First-principles data

Within optB86b-vdW on r2SCAN geometries, a Na atom occupying an Al lattice site in RhAl (Pm-3m, #221) (element-rich limits at μ_i = μ_i(pure element) or where a vacancy formation energy reaches zero, other compounds neglected) (remark: not checked against measurements) is found to have a solution energy (Rh-rich, Na from bulk Na) of 0.16 eV and a solution energy (Al-rich, Na from bulk Na) of 1.89 eV.
Within PBEsol on rescaled r2SCAN geometries, B trapped at a vacancy of Ni in Ni2Al3 (P-3m1) (B next to 8 Al and 3 Ni, including the vacancy's formation, B taken from B2H6 with release of H2, removed Ni referred to the pure element) (remark: not checked against measurements) is found to have a solution energy (without zero-point energy) of 2.56 eV and a solution energy (with zero-point energy from r2SCAN) of 2.18 eV.
Si on O's site in IrO2 (P42/mnm) (rich limits set by the pure elements or spontaneous vacancies, ignoring other compounds) was studied in PBEsol on r2SCAN geometries (remark: not checked against measurements), where its solution energy (Ir-rich, Si from bulk Si) equals 2.18 eV and its solution energy (O-rich, Si from bulk Si) equals 3.51 eV.
Ar trapped at a vacancy of Ti in TiSi2 (Fddd) (Ar next to 4 Ti and 10 Si, one Si atom moved from its own site to a site of Ti, including the vacancy's formation, Ar taken from Ar gas, removed Ti referred to the pure element) was studied in RPBE on rescaled r2SCAN geometries (remark: not checked against measurements), where its solution energy (without zero-point energy) equals 9.62 eV and its solution energy (with zero-point energy from r2SCAN) equals 9.66 eV.
He trapped at a vacancy of Sc in ScAl (Pm-3m) (He next to 8 Al and 6 Sc, including the vacancy's formation, He taken from He gas, removed Sc referred to the pure element) was studied in r2SCAN+rVV10 on rescaled r2SCAN geometries (remark: not checked against measurements), where its solution energy (without zero-point energy) equals 2.49 eV and its solution energy (with zero-point energy from r2SCAN) equals 2.56 eV.
An In atom occupying a Mo lattice site in Mo2C (Pbcn, #60) (element-rich limits at μ_i = μ_i(pure element) or where a vacancy formation energy reaches zero, other compounds neglected) was studied in optB86b-vdW on r2SCAN geometries (remark: not checked against measurements), where its solution energy (Mo-rich, In from bulk In) equals 2.80 eV and its solution energy (C-rich, In from bulk In) equals 2.52 eV.